Calculated properties

crystal & theory & remark & segregation energy relative to the same defect in bulk TaN (negative = favourable) [eV] \\
\hline
diffusion of the N vacancy along the (10-13) twin boundary in WC-type TaN & RPBE & not checked against measurements & -2.38 \\